First-principles data

compound; symmetry; system; theory; remark; result
the gas-phase dissociative electron attachment e⁻ + SnMe(NH2) → Sn(NH2)⁻ + CH3; -; -; B2GP-PLYP-D3(BJ)//ωB97X-D3(BJ); not checked against measurements; thermochemical threshold energy at 0 K 1.91 eV
4H-SiC; P63mc; B on C's site next to B on C's site, 4H polytype, charge -1, spin 1/2, on the quasi-cubic site of C and the quasi-cubic site of C, about Cs symmetry, nucleus: Si with 4 C at 1.88 to 1.89 Å, 4.78 Å from the atom with the most spin, mean of 2 alike; HSE06; the isotropic part lacks core polarization; "principal ²⁹Si hyperfine value (smallest in size) -3.68 MHz; principal ²⁹Si hyperfine value (middle in size) -4.03 MHz; principal ²⁹Si hyperfine value (largest in size) -8.58 MHz"
a free-standing (100) film of 8 cation layers cut from polar orthorhombic (Pca21) Hf0.5Zr0.5O2; -; polar axis c, Hf and Zr in alternate planes, in-plane lattice relaxed, with areas as cut, bare, faces named by its polarization as cut; r²SCAN on r²SCAN+rVV10 geometries; "not checked against measurements; the film left that phase as it relaxed, and what it became depends on the search"; "excess energy per surface area (mean of both faces, relative to the crystal) 1.263 J/m²; energy relative to the bulk monoclinic (P21/c) phase 305.8 meV per cation; vacuum level at the polarization's positive face minus that at its negative face 0.00 eV"
bixbyite In2O3; Ia-3; S migration by the vacancy mechanism, path: the lowest for long-range travel, on O's site, paired with a vacancy of O, charge +2; PBEsol; not checked against measurements; migration barrier 2.24 eV